| Crystal | Method | Remark | 0 K thermochemical threshold energy [eV] |
|---|---|---|---|
| electron-impact fragmentation of TaHF₃ gas into the cation TaHF₂⁺ and the atomic anion F⁻ | B2GP-PLYP-D3(BJ)//ωB97X-D3(BJ) | not checked against measurements | 10.77 |
| gas-phase dissociative ionization e⁻ + GaCl2(NMe3) → GaCl(NMe3) + Cl⁺ + 2 e⁻ | ωB97M-V//ωB97X-D3(BJ) | not checked against measurements | 15.61 |